Calculated properties

reconstructed F-terminated a-Al₂O₃ surface, one impact of a neutral 25 eV Ar atom, incident along the normal, aimed at a point 0.1 Å from the middle of the widest gap between the top atoms, on a line that passes 0.39 Å from Al 1.4 Å below the top and 1.55 Å from O 0.9 Å below the top, slab at 0 K
functional: r²SCAN molecular dynamics
remark: one trajectory, not a mean; a learned potential made the glass
maximum recoil energy of any F target atom: 0.28 eV